Formula, Case, Functional, Remark, "Impurity segregation energy from substitutional solution in bulk iridium, energetically most favourable site (negative if bound) [eV]"
titanium at the Σ5 (001) twist grain boundary in face-centered cubic iridium, one solute atom per 0.74 nm², RPBE, the same calculation in r2SCAN missed its lab check, -0.17